Simulation summary

crystal	space group	system	method	average DOS within approximately ±0.4 eV of the Fermi level [states/eV per atom]
RuPt2	I4/mmm	neutral Ru-on-Pt antisite, 27-atom cell	r2SCAN	1.224
B11 TiAg	-	substitutional Cu on the Ag site, 1/16 substitution	vdW-DF2	0.704